Simulation summary

compound  symmetry  system  theory  remark  mean defect scattering rate of 0.5 THz phonons [ns⁻¹]  mean defect scattering rate of 1 THz phonons [ns⁻¹]  mean defect scattering rate of 1.5 THz phonons [ns⁻¹]  mean defect scattering rate of 2 THz phonons [ns⁻¹]  mean defect scattering rate of 3 THz phonons [ns⁻¹]  mean defect scattering rate of 4 THz phonons [ns⁻¹]
ZnInGaO4  R3m  Hf on Zn's site, ordered model, charge +2, no free-carrier scattering, 1e20 defects/cm³  HSE06 (partly with r2SCAN force constants) + T-matrix and Boltzmann transport  the same calculation in r2SCAN missed its lab check on dopants that give free carriers; the defect's scattering is probably a little low; the real, disordered material conducts heat much less well  0.026  0.47  3.0  16  67  57